{"compound": "intermetallic ZnAl5", "space_group": "#123", "method": "vdW-DF3-opt2", "magnetic moment [μ_B/atom]": 0.00}
{"compound": "RuSb2O6", "space_group": "#136", "method": "r2SCAN meta-GGA", "remark": "the magnetic order is undecided", "magnetic moment [μ_B/atom]": 0.02}
{"compound": "intermetallic YScAl", "space_group": "#194", "method": "r2SCAN meta-GGA", "remark": "the magnetic order is undecided", "magnetic moment [μ_B/atom]": 0.20}
{"compound": "vanadium selenide VSe5", "space_group": "#2", "method": "r2SCAN+rVV10", "magnetic moment [μ_B/atom]": 0.00}
{"compound": "intermetallic SrPd3Bi2", "space_group": "#12", "method": "r2SCAN+rVV10", "magnetic moment [μ_B/atom]": 0.00}
{"compound": "intermetallic LaIr2Zn2", "space_group": "#123", "method": "r2SCAN meta-GGA", "magnetic moment [μ_B/atom]": 0.00}
{"compound": "intermetallic BaCaCd4", "space_group": "#191", "method": "r2SCAN meta-GGA", "magnetic moment [μ_B/atom]": 0.00}
{"compound": "calcium nickel silicide CaNi2Si2", "space_group": "#139", "method": "r2SCAN meta-GGA", "magnetic moment [μ_B/atom]": 0.00}
{"compound": "zinc aluminum oxide ZnAl10O16", "space_group": "#160", "method": "r2SCAN+rVV10", "magnetic moment [μ_B/atom]": 0.00}
{"compound": "gallium telluride GaTe", "space_group": "#160", "method": "r2SCAN+D4", "magnetic moment [μ_B/atom]": 0.00}
{"compound": "monoclinic Y2MoO6", "method": "r2SCAN+U+rVV10", "magnetic moment [μ_B/atom]": 0.00}
{"compound": "half-Heusler NdPdBi", "method": "r2SCAN+rVV10", "remark": "4f moments left out", "magnetic moment [μ_B/atom]": 0.00}
{"compound": "HfGeSe", "space_group": "#129", "method": "r2SCAN meta-GGA", "magnetic moment [μ_B/atom]": 0.00}
{"compound": "Hf6CN5", "space_group": "C2/m", "method": "r2SCAN meta-GGA", "magnetic moment [μ_B/atom]": 0.00}
{"compound": "Ag2CdSiSe2S2", "space_group": "#7", "method": "r2SCAN meta-GGA", "magnetic moment [μ_B/atom]": 0.00}
{"compound": "InAsSe", "space_group": "#6", "method": "r2SCAN+rVV10", "magnetic moment [μ_B/atom]": 0.00}